Formula; Space group; Case; Method; Mean electron mass [electron masses]
sodium lithium selenide (NaLiSe2); P3m1; -; DFT (PBE); 0.21
cadmium aluminum gallium sulfide (Cd2AlGa3S8); C2; -; DFT (PBEsol); 0.22
Sn2S3Se; Pm; freestanding sheet, 2 layers; DFT-LDA; 0.36
titanium tin sulfide (TiSn2S6); C2/m; freestanding sheet, 1 layer; PBE+D3(BJ); 0.78